First-principles data

LuV0.125Ni0.875O3 [Pnma], random alloy | r²SCAN+U | mean nearest neighbour distances (V–O) 1.89 Å | mean nearest neighbour distances (Ni–O) 1.99 Å
AgIn0.5Rh0.5O2 [No. 166], random solid solution | r2SCAN | mean nearest neighbour distances (In–O) 2.17 Å | mean nearest neighbour distances (Rh–O) 2.06 Å